* Ru–F bond scission in RuF* to give Ru* and F* on B-modified Ru(0001) (23.6 B adatoms per nm²), 1.02 nm² cell: RPBE//rev-vdW-DF2 (remark: the surface itself rearranges; the layer rearranges into a lower form than its reference; the layer has a lower arrangement that the search missed; the search may have missed a lower arrangement of the layer; only an estimate, as no saddle converged; the top lies below the separated reactants or products) reverse reaction barrier with respect to separately adsorbed products 0.70 eV